Calculated properties

Q: What does RPBE on r2SCAN geometries give for an added Ge atom in a-Ta4N (inserted into the largest voids, then relaxed, average over sites) (remark: not checked against measurements; a learned potential made the glass)?
A: The solution energy (against bulk Ge) is -0.89 eV.

Task: estimate the optB86b-vdW on r2SCAN geometries result for Al_{Ir} in iridium monosilicide (IrSi) (Pnma, no. 62) (rich limits from the elemental reference phases or the onset of spontaneous vacancy formation, neglecting secondary compound phases) (remark: not checked against measurements).
Answer: solution energy (Ir-rich, Al from bulk Al) 0.27 eV and solution energy (Si-rich, Al from bulk Al) -1.03 eV

Task: estimate the optB86b-vdW on r2SCAN geometries result for Os_{Rh} in rhodium aluminide (RhAl) (Pm-3m, no. 221) (remark: not checked against measurements).
Answer: solution energy (against bulk Os and bulk Rh) 0.99 eV

Task: estimate the r2SCAN meta-GGA result for Cr_{i} in zirconium nitride (ZrN) (Fm-3m, no. 225) (remark: not checked against measurements).
Answer: solution energy (against bulk Cr) 7.78 eV

Q: What does r2SCAN+rVV10 on r2SCAN geometries give for an extra Ir atom in amorphous ZrO2 (charge 0, mean over cells' lowest sites) (remark: not checked against measurements; a learned potential made the glass)?
A: The solution energy (against bulk Ir) is 3.23 eV and the solution energy (against a free Ir atom) is -4.35 eV.

Task: estimate the optB86b-vdW on r2SCAN geometries result for Be_{Si} in cobalt disilicide (CoSi2) (Fm-3m, no. 225) (remark: not checked against measurements).
Answer: solution energy (against bulk Be and bulk Si) 0.94 eV

Q: What does r2SCAN on r2SCAN+rVV10 geometries give for one H2O molecule in glassy TiSi2O6 (most stable location in one simulation box, center-to-nearest-atom distance in undisturbed glass: 2.09 Å, shortest contact: H···O 1.61 Å) (remark: not checked against measurements; a learned potential made the glass; bonds of the glass change)?
A: The solution energy (from the free gas, negative if bound) is -1.41 eV.

Task: estimate the r2SCAN meta-GGA result for a vanadium dopant on a Mo site in molybdenum monocarbide (MoC) (P-6m2, no. 187) (remark: not checked against measurements).
Answer: solution energy (against bulk V and bulk Mo) 0.04 eV